Calculated properties

InGaZnO₄ in the amorphous state, Ga atom (bonded to 4 O; 3.51 Å from the defect) at an O vacancy (charge 0; the missing O was bonded to 1 In, 1 Ga and 2 Zn; nearest metals Ga at 1.5 Å, Zn at 1.7 Å, In at 2.3 Å, Zn at 2.6 Å and Zn at 3.3 Å) by r²SCAN (remark: such values missed their lab check; a learned potential made the glass) -> C_Q (e²qQ/h) of ⁷¹Ga -12.4 MHz, electric-field-gradient (EFG) asymmetry η 0.82